{"compound": "LaVS4", "space_group": "P-1, no. 2", "method": "r²SCAN+rVV10", "mass per unit volume [g/cc]": 4.19, "formation energy with respect to competing phases [meV/atom]": 104, "energy of cohesion [eV atom⁻¹]": 5.10, "DOS at E_F [per eV per atom]": 0.13}
{"compound": "Ni2MoSe5", "space_group": "P-3m1, no. 164", "method": "r²SCAN+rVV10", "mass per unit volume [g/cc]": 6.75, "formation energy with respect to competing phases [meV/atom]": 168, "energy of cohesion [eV atom⁻¹]": 4.01, "DOS at E_F [per eV per atom]": 0.44}
{"compound": "CuZr2MoN4", "space_group": "Cmc21, no. 36", "method": "DFT-r2SCAN", "mass per unit volume [g/cc]": 7.42, "formation energy with respect to competing phases [meV/atom]": 84, "energy of cohesion [eV atom⁻¹]": 6.14, "DOS at E_F [per eV per atom]": 0.15}
{"compound": "NbO", "space_group": "P4/m", "method": "DFT-r2SCAN", "mass per unit volume [g/cc]": 6.58, "formation energy with respect to competing phases [meV/atom]": 272, "energy of cohesion [eV atom⁻¹]": 6.58, "DOS at E_F [per eV per atom]": 0.37, "experiment": "NbO (Pm-3m): cohesive energy 7.3 eV per atom (heat of atomization of crystalline solid); NbO (cubic, Pm-3m): density 7.3 g/cm³ (theoretical density)"}
{"compound": "CaAlF5 (calcium pentafluoroaluminate)", "space_group": "Cmcm, no. 63", "method": "DFT-r2SCAN", "mass per unit volume [g/cc]": 3.04, "formation energy with respect to competing phases [meV/atom]": 45, "energy of cohesion [eV atom⁻¹]": 5.42}
{"compound": "MnFeGa2Rh4O12", "space_group": "P-6m2, no. 187", "method": "DFT-HSE06", "mass per unit volume [g/cc]": 6.85}
{"compound": "NbP (niobium monophosphide)", "space_group": "P-6m2, no. 187", "method": "r²SCAN+rVV10", "mass per unit volume [g/cc]": 6.46, "energy of cohesion [eV atom⁻¹]": 6.27, "DOS at E_F [per eV per atom]": 0.185, "experiment": "NbP (tetragonal, I41md): density 6.5 g/cm³ (298 K)"}
{"compound": "Fe5Si3", "space_group": "Cmmm", "system": "no spin", "method": "DFT-r2SCAN", "mass per unit volume [g/cc]": 7.40, "energy of cohesion [eV atom⁻¹]": 4.69, "DOS at E_F [per eV per atom]": 0.605, "experiment": "Fe5Si3 (P63/mcm): density 6.474 g/cm³ (X-ray)"}